When Al incorporated on the Si sublattice in orthorhombic AgGeSi<sub>2</sub>Sr<sub>2</sub> (Fmmm) (on 1 of 8 sublattice sites) is calculated with vdW-DF3-opt1, the electronic DOS in a window of about ±0.4 eV centered on the Fermi energy is 0.291 states/eV per atom.

We ran r2SCAN on Pb incorporated on the Si sublattice in hexagonal La<sub>2</sub>PdSi<sub>3</sub> (P6/mmm) (on 1 of 12 sublattice sites) and found that its electronic DOS in a window of about ±0.4 eV centered on the Fermi energy is 0.410 states/eV per atom.

We ran r2SCAN on tetragonal CdS<sub>4</sub>Yb<sub>2</sub> (I4<sub>1</sub>/amd) (remark: doubtful: the average over energy may be far from the value at the Fermi level itself, and can even change the other way) and found that its electronic DOS in a window of about ±0.4 eV centered on the Fermi energy is 3.038 states/eV per atom.

When Ta incorporated on the Nb sublattice (site 3 of 3) in tetragonal AuNb<sub>7</sub> (P4/mmm) (on 1 of 28 sublattice sites) is calculated with PBEsol, the electronic DOS in a window of about ±0.4 eV centered on the Fermi energy is 0.874 states/eV per atom.

We ran PBEsol on a Pt substitutional in fcc elemental iron (on 1 of 27 sublattice sites) (remark: doubtful) and found that its electronic DOS in a window of about ±0.4 eV centered on the Fermi energy is 1.445 states/eV per atom, its spin polarization around the Fermi energy is -1.67 %, its net spin magnetic moment per cell is 5.348 μB and its largest on-site spin moment is 1.417 μB.

When neutral antisite Nb on the Ti sublattice (site 2 of 2) in rhombohedral C<sub>5</sub>HfNb<sub>2</sub>Ti<sub>2</sub> (R3m) (40-atom supercell) is calculated with WC, the electronic DOS in a window of about ±0.4 eV centered on the Fermi energy is 0.290 states/eV per atom.

We ran AM05 on Ag incorporated on the Au sublattice (14-fold site) in monoclinic Au<sub>8</sub>BaCu<sub>4</sub> (C2/m) (on 1 of 16 sublattice sites) and found that its electronic DOS in a window of about ±0.4 eV centered on the Fermi energy is 0.248 states/eV per atom.

We ran WC on Sc2CoSi2 (P4/mbm) and found that its electronic DOS in a window of about ±0.4 eV centered on the Fermi energy is 0.717 states/eV per atom.

When Na incorporated on the Sc sublattice (15-fold site) in hexagonal Ge<sub>3</sub>Sc<sub>5</sub> (P6<sub>3</sub>/mcm) (on 1 of 20 sublattice sites) is calculated with r2SCAN, the electronic DOS in a window of about ±0.4 eV centered on the Fermi energy is 0.573 states/eV per atom.

We ran HISS on Ta substituting for V in Hf2VIn (P4/mmm) (1 in 8) (remark: doubtful: the cells may be in different spin or electronic states, so their differences needn't come from the stated change) and found that its electronic DOS in a window of about ±0.4 eV centered on the Fermi energy is 0.469 states/eV per atom.

When Sb incorporated on the Nb sublattice in hexagonal Nb<sub>3</sub>S<sub>4</sub> (P6<sub>3</sub>/m) (on 1 of 12 sublattice sites) is calculated with TM, the electronic DOS in a window of about ±0.4 eV centered on the Fermi energy is 0.321 states/eV per atom.

We ran r2SCAN+SOC on Ta incorporated on the Y sublattice (next to 2 Cu, 3 S and 1 Se) in monoclinic CuS<sub>2</sub>SeY<sub>4</sub> (P2/m) (on 1 of 16 sublattice sites) and found that its electronic DOS in a window of about ±0.4 eV centered on the Fermi energy is 0.467 states/eV per atom.

We ran r2SCAN on tetragonal Mn<sub>2</sub>NRuZn (P4/mmm) and found that its electronic DOS in a window of about ±0.4 eV centered on the Fermi energy is 0.547 states/eV per atom and its largest on-site spin moment is 3.179 μB.

When tetragonal Mo<sub>4</sub>Nb<sub>3</sub>W (P4/mmm) is calculated with optB88-vdW, the electronic DOS in a window of about ±0.4 eV centered on the Fermi energy is 0.592 states/eV per atom.

We ran r2SCAN on neutral antisite Cu on the Te sublattice (next to 2 Co and 2 Cu) in rhombohedral Co<sub>3</sub>Cu<sub>3</sub>Te<sub>8</sub> (R-3m) (28-atom supercell) and found that its electronic DOS in a window of about ±0.4 eV centered on the Fermi energy is 0.424 states/eV per atom.

We ran PBEsol on Cd incorporated on the Al sublattice (12-fold site) in ε-Al<sub>8</sub>Fe<sub>5</sub> (on 1 of 16 sublattice sites) and found that its electronic DOS in a window of about ±0.4 eV centered on the Fermi energy is 0.526 states/eV per atom, its spin polarization around the Fermi energy is -44.28 %, its net spin magnetic moment per cell is 15.07 μB and its largest on-site spin moment is 1.873 μB.

We ran r2SCAN on C incorporated on the B sublattice in tetragonal BIr<sub>4</sub>Mg<sub>2</sub>Sc<sub>2</sub> (I4/mmm) (on 1 of 4 sublattice sites) and found that its electronic DOS in a window of about ±0.4 eV centered on the Fermi energy is 0.276 states/eV per atom.

We ran HSE06 on neutral antisite Bi on the Sc sublattice (4-fold site) in monoclinic BiS<sub>2</sub>Sc<sub>4</sub> (P2<sub>1</sub>/m) (28-atom supercell) and found that its electronic DOS in a window of about ±0.4 eV centered on the Fermi energy is 0.404 states/eV per atom.

When monoclinic CSe<sub>5</sub>Y<sub>6</sub> (C2/m) is calculated with PBEsol, the electronic DOS in a window of about ±0.4 eV centered on the Fermi energy is 0.398 states/eV per atom, the polycrystalline shear modulus in the Voigt-Reuss-Hill approximation is 50.55 GPa, the modulus of elasticity (Hill average) is 126.9 GPa, the Poisson's ratio from the Hill-averaged bulk and shear moduli is 0.255, the polycrystalline longitudinal sound velocity is 5.095 km s⁻¹ and the transverse elastic wave velocity in the polycrystal is 2.923 km s⁻¹.

When tetragonal AlCuPt<sub>2</sub> (I4/mmm) is calculated with M06-SX, the electronic DOS in a window of about ±0.4 eV centered on the Fermi energy is 0.162 states/eV per atom.

When hexagonal Mg<sub>15</sub>Y (P-6m2) is calculated with PBEsol, the electronic DOS in a window of about ±0.4 eV centered on the Fermi energy is 0.480 states/eV per atom.

When Sc8Ag3AuHg2Al2 (Cm) is calculated with HSE12, the electronic DOS in a window of about ±0.4 eV centered on the Fermi energy is 0.459 states/eV per atom.

We ran r2SCAN on a neutral missing Al atom (next to 6 Al, 2 Cu and 6 Ni) in tetragonal Al<sub>6</sub>CuNi<sub>4</sub>Pt (P4mm) (24-atom supercell) and found that its electronic DOS in a window of about ±0.4 eV centered on the Fermi energy is 0.423 states/eV per atom.

We ran optPBE-vdW on Bi incorporated on the Sn sublattice in monoclinic C<sub>3</sub>GeSi<sub>3</sub>Sn (Pm) (on 1 of 4 sublattice sites) and found that its electronic DOS in a window of about ±0.4 eV centered on the Fermi energy is 0.082 states/eV per atom.